Relaxed structures from a DFT study of interstitial Cu at the Ga core of the perfect 60° dislocation in GaAs (F-43m)

They can include metastable forms and reference structures, such as a clean host or a free molecule. Learned potentials proposed many of the starting structures, and made any amorphous part.

The defect in the dipole's cell (As288CuGa288, charge -3), relaxed in r2SCAN:
577
Lattice="18.9511 -19.7375 -0.8986 22.6495 19.7375 0.508 0 0 16.0337" pbc="T T T"
As 24.802 -0.437 -0.174
As 23.041 -3.694 0.033
Ga 18.336 -2.885 0.006
As 16.098 -3.759 0.088
Ga 25.38 -2.879 0.119
As 20.647 -16.857 0.196
Ga 16.106 -16.053 0.249
Ga 23.024 -16.018 0.199
As 23.19 -13.55 0.232
As 25.613 -10.254 0.236
Ga 20.922 -9.449 0.223
As 20.874 -6.99 0.166
As 27.976 -6.87 0.233
Ga 16.264 -6.201 0.223
Ga 23.184 -6.156 0.156
As 16.266 -13.596 0.314
Ga 18.567 -12.747 0.257
Ga 25.554 -12.743 0.252
As 18.617 -10.291 0.262
Ga 27.959 -9.382 0.281
Ga 30.317 -5.864 0.281
As 30.317 -3.34 0.327
Ga 14.063 -9.493 0.379
As 14.01 -7.069 0.385
Ga 11.647 -3.026 0.411
Ga 32.835 -2.769 0.419
As 11.139 -0.652 0.388
As 11.782 -10.3 0.503
As 33.607 -0.37 0.522
Ga 9.474 -6.378 0.615
As 40.463 -0.442 0.629
Ga 35.962 0.401 0.615
As 7.161 -7.055 0.72
As 9.473 -3.993 0.739
As 36.455 2.839 0.807
Ga 5.176 -2.855 0.868
Ga 30.12 0.926 0.868
Ga 34.433 7.029 0.946
Ga 1.218 0.441 1.028
Ga 32.116 3.958 0.969
As 32.124 6.353 1.045
As 5.718 -0.438 1.064
Ga 8.141 0.333 1.065
As 8.821 2.749 1.137
Ga 29.809 10.272 1.162
As 29.842 3.287 1.272
Ga 11.356 3.465 1.27
As 11.312 6.016 1.257
Ga 13.649 6.942 1.336
Ga 27.538 7.099 1.276
As 13.655 9.46 1.284
As 27.507 9.516 1.274
Ga 16.003 10.279 1.348
As 16.068 12.76 1.343
Ga 25.331 13.593 1.337
Ga 25.438 3.735 1.443
As 18.401 6.149 1.419
As 25.297 6.188 1.371
Ga 20.709 6.979 1.417
As 20.668 9.441 1.379
Ga 22.972 10.28 1.355
As 23.03 12.738 1.373
Ga 18.426 13.555 1.382
As 18.636 16.015 1.431
As 25.51 16.045 1.409
Ga 21.004 16.86 1.446
As 16.247 2.834 1.476
As 23.195 2.862 1.535
Ga 18.553 3.683 1.51
As 14.442 -0.546 1.553
Ga 16.672 0.383 1.681
As 21.344 -0.446 1.772
Ga 23.602 0.42 1.776
As 28.155 -0.338 1.854
As 19.516 -3.722 2.032
Ga 21.798 -2.89 1.999
As 26.771 -3.534 2.106
Ga 14.932 -2.935 2.074
As 17.198 -16.89 2.238
Ga 19.528 -16.025 2.208
Ga 22.034 -12.725 2.236
As 22.095 -10.26 2.227
Ga 24.427 -9.42 2.227
As 17.413 -7.026 2.227
As 24.409 -6.949 2.168
Ga 19.692 -6.178 2.162
Ga 26.725 -6.004 2.196
As 19.705 -13.566 2.253
Ga 15.148 -12.765 2.332
As 29.12 -10.292 2.299
Ga 17.468 -9.476 2.271
As 31.475 -6.848 2.309
Cu 29.102 -2.528 2.287
As 15.184 -10.323 2.366
Ga 12.867 -6.278 2.407
Ga 33.854 -6.097 2.437
As 12.75 -3.863 2.395
Ga 10.63 -9.538 2.531
As 34.012 -3.624 2.461
Ga 36.441 -2.872 2.533
Ga 32.518 0.628 2.466
As 10.611 -7.136 2.592
As 37.025 -0.45 2.619
Ga 39.378 0.407 2.637
Ga 6.075 -6.211 2.75
As 6.164 -3.778 2.847
Ga 8.466 -3.097 2.786
Ga 35.393 3.714 2.827
As 33.091 2.992 2.931
As 35.508 6.156 2.924
As 2.287 -0.413 3.03
As 9.055 -0.729 3.091
Ga 4.659 0.44 3.067
As 5.206 2.87 3.099
Ga 7.653 3.632 3.135
Ga 30.973 7.091 3.082
As 30.958 9.5 3.142
Ga 30.255 -0.295 3.241
As 7.76 6.125 3.162
Ga 10.139 6.919 3.238
As 12.665 2.709 3.314
Ga 28.726 3.937 3.302
As 28.679 6.345 3.272
Ga 26.385 10.315 3.295
Ga 12.488 10.366 3.264
As 26.423 12.75 3.329
Ga 13.146 0.237 3.434
Ga 14.986 3.641 3.436
As 14.875 6.127 3.364
As 21.873 6.158 3.43
Ga 17.206 6.968 3.408
Ga 24.154 7.004 3.38
As 17.179 9.443 3.362
As 24.107 9.456 3.355
Ga 19.509 10.263 3.382
As 19.576 12.727 3.387
Ga 21.902 13.563 3.386
As 22.107 16.022 3.442
Ga 24.439 16.892 3.429
As 19.757 2.853 3.542
As 26.555 2.942 3.477
Ga 22.034 3.699 3.523
As 17.887 -0.452 3.735
Ga 20.15 0.403 3.736
As 24.767 -0.433 3.821
Ga 26.981 0.52 3.81
As 23.016 -3.702 4.035
Ga 18.333 -2.888 4.015
Ga 25.343 -2.881 3.982
Ga 23.18 -6.162 4.148
As 16.096 -3.765 4.097
As 20.644 -16.857 4.204
Ga 23.022 -16.018 4.206
As 23.189 -13.551 4.239
As 25.613 -10.255 4.239
Ga 20.92 -9.453 4.227
As 20.87 -6.994 4.174
As 27.972 -6.873 4.212
Ga 16.259 -6.208 4.231
As 30.389 -3.347 4.196
Ga 16.093 -16.053 4.25
As 16.261 -13.597 4.32
Ga 18.563 -12.749 4.263
Ga 25.554 -12.744 4.258
As 18.615 -10.293 4.27
Ga 27.96 -9.386 4.28
Ga 30.323 -5.903 4.29
Ga 14.052 -9.507 4.385
As 14.004 -7.08 4.393
Ga 11.648 -3.028 4.42
As 11.142 -0.653 4.395
As 11.77 -10.324 4.509
Ga 32.891 -2.726 4.487
Ga 9.473 -6.379 4.624
As 40.448 -0.44 4.641
As 33.553 -0.303 4.55
Ga 35.927 0.409 4.614
As 7.161 -7.059 4.729
As 9.473 -3.995 4.747
As 36.439 2.842 4.813
Ga 5.178 -2.856 4.877
Ga 1.208 0.442 5.038
Ga 32.078 3.895 4.99
Ga 34.414 6.998 4.95
As 5.723 -0.439 5.071
Ga 8.145 0.333 5.072
As 8.823 2.749 5.144
As 32.104 6.3 5.052
As 29.854 3.039 5.215
Ga 29.809 10.267 5.171
Ga 11.357 3.464 5.278
As 11.313 6.015 5.262
Ga 13.65 6.94 5.341
Ga 27.545 7.091 5.293
As 13.655 9.459 5.286
As 27.51 9.51 5.289
As 16.068 12.764 5.345
Ga 25.332 13.591 5.349
As 18.401 6.147 5.427
As 25.295 6.199 5.392
Ga 20.708 6.978 5.428
As 20.668 9.44 5.388
Ga 16.002 10.281 5.355
Ga 22.972 10.279 5.365
As 23.03 12.736 5.382
Ga 18.426 13.558 5.392
As 18.629 16.019 5.435
As 25.512 16.043 5.418
As 16.246 2.832 5.485
Ga 18.552 3.681 5.52
Ga 25.421 3.75 5.47
Ga 20.998 16.861 5.452
As 14.44 -0.549 5.562
Ga 30.257 0.636 5.603
As 23.188 2.859 5.553
Ga 16.669 0.382 5.692
As 21.338 -0.445 5.79
Ga 23.596 0.412 5.784
As 28.117 -0.366 5.901
As 19.515 -3.723 6.043
Ga 21.795 -2.887 6.006
As 26.603 -3.657 6.075
Ga 14.93 -2.938 6.083
Ga 28.955 -2.743 6.119
As 17.186 -16.89 6.242
Ga 19.521 -16.027 6.214
Ga 22.03 -12.732 6.243
As 22.087 -10.269 6.234
Ga 24.42 -9.443 6.232
As 17.413 -7.026 6.235
As 24.387 -6.974 6.172
Ga 19.692 -6.178 6.17
Ga 26.72 -6.121 6.197
As 19.7 -13.569 6.26
Ga 15.153 -12.758 6.339
As 29.12 -10.298 6.303
Ga 17.468 -9.474 6.279
As 31.485 -6.871 6.318
As 15.185 -10.318 6.374
Ga 12.864 -6.284 6.415
Ga 33.865 -6.112 6.447
As 12.749 -3.868 6.403
Ga 10.627 -9.549 6.537
As 34.046 -3.635 6.485
As 10.608 -7.145 6.599
Ga 36.465 -2.87 6.552
As 36.989 -0.439 6.628
Ga 39.358 0.409 6.649
Ga 32.477 0.639 6.595
Ga 6.075 -6.214 6.758
Ga 8.466 -3.099 6.794
Ga 35.404 3.737 6.838
As 6.164 -3.78 6.855
As 35.514 6.17 6.933
As 2.294 -0.412 7.031
As 33.12 3.004 6.956
As 9.054 -0.73 7.099
Ga 4.664 0.441 7.071
As 5.207 2.87 7.106
Ga 7.653 3.631 7.142
Ga 30.976 7.072 7.088
As 30.956 9.483 7.147
Ga 28.762 3.841 7.238
As 7.76 6.123 7.168
Ga 10.139 6.913 7.244
As 12.663 2.707 7.322
As 28.7 6.269 7.258
Ga 12.492 10.344 7.273
Ga 26.389 10.307 7.309
As 26.425 12.744 7.34
Ga 13.143 0.234 7.443
Ga 14.984 3.639 7.444
As 14.873 6.125 7.371
As 21.873 6.156 7.442
Ga 17.204 6.964 7.414
Ga 24.152 7.008 7.397
As 17.18 9.439 7.367
As 24.107 9.459 7.368
Ga 19.508 10.26 7.389
As 19.578 12.724 7.392
Ga 21.903 13.563 7.393
As 22.109 16.021 7.444
Ga 24.44 16.894 7.433
As 26.568 2.911 7.482
Ga 22.033 3.697 7.541
As 19.755 2.853 7.556
As 17.886 -0.451 7.747
Ga 20.147 0.404 7.753
Ga 26.983 0.491 7.834
As 24.767 -0.441 7.852
As 23.017 -3.711 8.044
Ga 18.334 -2.887 8.025
Ga 25.334 -2.873 8.044
As 16.096 -3.763 8.107
As 20.645 -16.856 8.208
Ga 23.022 -16.02 8.212
As 23.187 -13.554 8.246
As 25.607 -10.266 8.248
Ga 20.92 -9.455 8.237
As 20.87 -6.996 8.183
As 27.963 -6.909 8.231
Ga 16.26 -6.206 8.239
Ga 23.181 -6.172 8.162
As 30.342 -3.427 8.218
Ga 16.095 -16.054 8.261
As 16.26 -13.596 8.329
Ga 18.563 -12.75 8.272
Ga 25.552 -12.754 8.267
As 18.614 -10.293 8.278
Ga 27.957 -9.419 8.292
Ga 30.313 -5.971 8.295
Ga 14.056 -9.501 8.395
As 14.005 -7.076 8.402
Ga 11.647 -3.032 8.428
As 11.14 -0.657 8.403
As 11.774 -10.315 8.519
Ga 32.89 -2.745 8.476
Ga 9.472 -6.385 8.631
As 40.467 -0.442 8.632
As 33.497 -0.319 8.597
Ga 35.906 0.417 8.637
As 7.16 -7.067 8.735
As 9.472 -3.999 8.755
As 36.435 2.849 8.825
Ga 5.177 -2.854 8.883
Ga 1.22 0.442 9.037
Ga 32.118 3.917 9.007
Ga 34.424 7.011 8.963
As 5.721 -0.437 9.079
Ga 8.143 0.333 9.08
As 32.116 6.318 9.069
As 8.822 2.749 9.152
Ga 29.81 10.257 9.176
As 29.875 3.107 9.256
Ga 11.355 3.461 9.286
As 11.312 6.011 9.271
Ga 27.566 7.038 9.287
As 13.658 9.448 9.297
As 27.519 9.471 9.287
As 18.399 6.147 9.436
As 25.302 6.183 9.397
Ga 13.65 6.932 9.351
Ga 20.705 6.978 9.436
As 20.666 9.44 9.395
Ga 16.006 10.267 9.361
Ga 22.968 10.283 9.374
As 16.077 12.748 9.35
As 23.03 12.74 9.389
Ga 18.434 13.55 9.398
Ga 25.33 13.598 9.352
As 18.649 16.011 9.443
As 25.51 16.049 9.423
As 16.244 2.833 9.495
Ga 18.55 3.681 9.531
Ga 25.447 3.734 9.483
Ga 21.014 16.859 9.46
As 14.438 -0.548 9.571
As 23.204 2.854 9.562
Ga 16.667 0.382 9.702
As 21.339 -0.447 9.805
As 28.27 -0.368 9.842
Ga 23.597 0.407 9.813
Ga 21.801 -2.888 10.023
As 19.519 -3.722 10.052
As 26.612 -3.65 10.107
Ga 14.93 -2.936 10.093
Ga 30.285 0.868 10.068
As 17.198 -16.887 10.248
Ga 19.529 -16.025 10.221
As 22.09 -10.266 10.244
Ga 24.423 -9.444 10.244
As 17.415 -7.022 10.244
As 24.391 -6.971 10.186
Ga 19.695 -6.177 10.18
Ga 26.726 -6.125 10.217
Ga 28.975 -2.774 10.169
As 19.704 -13.566 10.268
Ga 22.033 -12.731 10.251
As 29.118 -10.308 10.317
Ga 17.472 -9.47 10.288
As 31.481 -6.884 10.33
Ga 15.162 -12.749 10.351
As 15.189 -10.311 10.384
Ga 12.865 -6.281 10.424
Ga 33.867 -6.136 10.445
As 12.749 -3.866 10.412
Ga 10.629 -9.543 10.548
As 34.046 -3.664 10.469
Ga 36.475 -2.876 10.548
As 10.609 -7.141 10.608
As 37.038 -0.449 10.605
Ga 39.393 0.41 10.636
Ga 32.61 0.676 10.687
Ga 6.075 -6.212 10.761
Ga 8.465 -3.098 10.801
As 6.163 -3.778 10.861
Ga 35.431 3.757 10.86
As 35.523 6.187 10.948
As 2.291 -0.41 11.04
As 33.146 3.049 10.992
As 9.053 -0.729 11.107
Ga 4.661 0.44 11.08
As 5.205 2.869 11.114
Ga 30.983 7.08 11.106
Ga 7.651 3.628 11.151
As 7.758 6.12 11.178
As 30.958 9.49 11.158
As 12.662 2.708 11.332
Ga 28.79 3.849 11.337
As 28.709 6.274 11.286
Ga 10.138 6.905 11.255
Ga 12.491 10.332 11.281
Ga 26.387 10.311 11.292
As 26.424 12.747 11.336
As 14.873 6.124 11.382
As 21.874 6.155 11.446
Ga 17.204 6.963 11.424
Ga 24.154 7.005 11.397
As 17.181 9.437 11.377
As 24.107 9.458 11.369
Ga 19.509 10.259 11.398
As 19.581 12.723 11.402
Ga 21.905 13.564 11.402
Ga 24.444 16.895 11.443
Ga 13.142 0.237 11.452
As 26.598 2.893 11.489
Ga 14.983 3.639 11.454
Ga 22.039 3.696 11.546
As 22.115 16.022 11.456
As 19.759 2.854 11.562
As 17.885 -0.45 11.756
As 24.83 -0.435 11.846
Ga 20.146 0.404 11.764
Ga 27.075 0.468 11.819
Ga 18.337 -2.886 12.035
As 16.098 -3.761 12.115
As 23.026 -3.705 12.058
Ga 25.347 -2.873 12.091
As 20.645 -16.856 12.219
Ga 23.022 -16.02 12.222
Ga 20.923 -9.451 12.247
As 20.874 -6.991 12.192
As 27.965 -6.903 12.249
Ga 16.261 -6.204 12.248
Ga 23.186 -6.167 12.178
As 30.358 -3.424 12.241
Ga 16.112 -16.05 12.271
As 16.27 -13.593 12.338
As 23.187 -13.553 12.256
Ga 25.552 -12.752 12.277
Ga 18.57 -12.746 12.281
As 18.619 -10.29 12.287
As 25.608 -10.264 12.26
Ga 27.958 -9.415 12.304
Ga 30.319 -5.969 12.31
Ga 14.056 -9.5 12.404
As 14.006 -7.074 12.411
Ga 11.647 -3.028 12.436
As 11.139 -0.653 12.412
As 11.774 -10.314 12.529
Ga 32.924 -2.782 12.471
Ga 9.473 -6.378 12.639
As 33.67 -0.396 12.56
As 40.46 -0.439 12.644
Ga 36.015 0.408 12.627
As 7.161 -7.055 12.742
As 9.472 -3.994 12.763
As 36.461 2.851 12.837
Ga 5.178 -2.856 12.892
Ga 1.216 0.442 13.049
Ga 32.084 3.91 13.047
Ga 34.419 7.01 12.978
As 5.72 -0.438 13.088
Ga 8.142 0.332 13.089
As 32.11 6.314 13.086
As 8.821 2.748 13.162
Ga 29.809 10.272 13.182
As 29.877 3.023 13.346
Ga 11.355 3.462 13.296
As 11.311 6.012 13.283
Ga 27.543 7.098 13.274
As 13.655 9.452 13.31
As 27.509 9.515 13.282
As 18.4 6.149 13.444
As 25.303 6.186 13.393
Ga 13.649 6.935 13.361
Ga 20.708 6.979 13.443
As 20.668 9.44 13.404
Ga 16.005 10.269 13.371
Ga 22.972 10.281 13.379
As 16.074 12.748 13.361
As 23.031 12.739 13.398
Ga 18.431 13.551 13.405
Ga 25.333 13.592 13.359
As 18.647 16.012 13.449
As 25.512 16.044 13.433
As 16.245 2.834 13.502
Ga 18.551 3.683 13.537
Ga 25.454 3.734 13.481
Ga 21.012 16.862 13.466
As 14.438 -0.545 13.579
As 23.21 2.856 13.564
Ga 16.666 0.384 13.71
As 21.36 -0.442 13.8
As 28.292 -0.394 13.845
Ga 23.626 0.41 13.809
Ga 21.809 -2.885 14.038
As 19.525 -3.717 14.06
As 26.628 -3.644 14.139
Ga 14.931 -2.933 14.099
Ga 19.531 -16.025 14.233
As 24.392 -6.968 14.199
Ga 19.697 -6.172 14.189
Ga 26.725 -6.112 14.24
Ga 29.013 -2.782 14.236
As 17.201 -16.888 14.263
As 19.705 -13.566 14.279
Ga 22.034 -12.729 14.262
As 22.091 -10.266 14.254
As 29.118 -10.296 14.331
Ga 17.475 -9.467 14.297
Ga 24.422 -9.438 14.256
As 17.417 -7.019 14.252
Ga 15.167 -12.747 14.358
As 15.193 -10.309 14.392
As 31.478 -6.865 14.353
Ga 12.869 -6.275 14.432
As 12.75 -3.861 14.42
Ga 30.303 0.784 14.4
Ga 33.864 -6.125 14.456
As 34.053 -3.657 14.493
Ga 32.668 0.609 14.529
Ga 10.635 -9.531 14.556
As 10.613 -7.131 14.616
Ga 36.472 -2.878 14.556
As 37.043 -0.453 14.642
Ga 39.392 0.408 14.661
Ga 6.075 -6.211 14.773
Ga 8.465 -3.097 14.811
As 6.164 -3.778 14.872
Ga 35.431 3.757 14.866
As 33.164 3.008 14.981
As 35.531 6.187 14.954
As 9.053 -0.728 15.117
As 2.289 -0.412 15.05
Ga 4.66 0.44 15.089
As 5.205 2.87 15.124
Ga 30.976 7.111 15.107
Ga 7.652 3.631 15.16
As 7.759 6.123 15.188
As 30.961 9.516 15.165
As 12.664 2.709 15.34
Ga 28.771 3.994 15.278
As 28.677 6.386 15.274
Ga 10.137 6.915 15.265
Ga 26.387 10.312 15.31
Ga 12.489 10.351 15.291
As 26.424 12.748 15.349
As 14.874 6.127 15.391
Ga 17.205 6.967 15.433
Ga 24.157 7.004 15.401
As 17.18 9.442 15.389
As 24.108 9.456 15.377
Ga 19.509 10.262 15.406
As 19.577 12.726 15.411
Ga 21.903 13.565 15.41
Ga 13.143 0.237 15.461
As 26.612 2.938 15.486
Ga 14.985 3.641 15.462
Ga 22.037 3.698 15.545
As 21.876 6.157 15.452
As 22.109 16.023 15.466
Ga 24.44 16.892 15.452
As 19.759 2.854 15.566
Ga 27.023 0.501 15.727
As 17.891 -0.448 15.758
Ga 20.155 0.405 15.761
